Simulation summary

With RPBE, we obtain for Ni diffusion along the coincidence interface between Rh (111) and the Al-terminated (0001) face of α-Al2O3 (matched at 3:1 surface cells, rotated by 30°, Al2O3 strained by -2.2% and -2.2%) (remark: the same calculation in r2SCAN missed its lab check; an idealized interface; the cell's two interfaces act on each other across the thin layer) an energy of the substitutional Ni above the most stable state of Ni there of 0.00 eV, an energy of the pair of substitutional Ni and a vacancy on Rh sites above the most stable state of Ni there of 0.84 eV and an energy of the Ni interstitial or interstitialcy above the most stable state of Ni there of 1.29 eV.
Calculations on Ni grain-boundary diffusion in the Σ = 11 (113)[1-10] symmetric tilt GB of FCC Rh with DFT-r2SCAN (remark: this method missed its lab check) yield an energy of the substitutional Ni above the most stable state of Ni there of 0.00 eV, an energy of the pair of substitutional Ni and a vacancy on Rh sites above the most stable state of Ni there of 1.54 eV and an energy of the Ni interstitial or interstitialcy above the most stable state of Ni there of 2.33 eV.